DFT results

Task: estimate the r2SCAN+rVV10 result for the reaction Ge2H6(g) + H* → GeH3* + GeH4(g) (exchange with a surface group; the molecule's Ge atom gives one of its own H atoms to the leaving group, and takes the surface's) at a surface Si atom on H/Si(001)-(2×1) (2.36 nm² surface cell) (remark: not checked against measurements).
Answer: E_ads before reaction (negative = bound) -0.35 eV, E(separated products) − E(separated reactants) -0.15 eV, energy of the adsorbed products relative to the separated reactants, before desorption -0.30 eV and product desorption energy 0.15 eV

Task: estimate the HSE06-D3(BJ)//r2SCAN+rVV10 with a CCSD(T) cluster correction result for the etch step (*Si)2SiF2 + HF(g) → (*Si)SiF3 + *SiH (HF breaking the Si-Si back bond; once the site has reacted with 1 F2) on fluorine-passivated Si₀.₅Ge₀.₅(100)-2×1 surface with a single F bonded to every dimer atom (silicon atom with starting bonds of 1.59 and 1.59 Å to fluorine and 2.33 and 2.34 Å to silicon, losing the 2.34 Å bond, 1.22 nm² simulation cell) (remark: not checked against measurements; one random arrangement of the alloy).
Answer: adsorption energy E_ads before reaction (negative = exothermic) -0.38 eV and energy of the product state with respect to the non-interacting reactants -1.25 eV

Task: estimate the rev-vdW-DF2//r2SCAN+rVV10 result for the reaction O-H* + SiMe3(OEt) → O-SiMe3* + EtOH (first ligand exchange) on α-cristobalite SiO2(101) with 4.9 single silanols per nm² (1.63 nm² cell) (remark: not checked against measurements).
Answer: E_ads before reaction (negative = bound) -0.82 eV, E(separated products) − E(separated reactants) -0.39 eV, energy of the adsorbed products relative to the separated reactants, before desorption -1.22 eV and product desorption energy 0.83 eV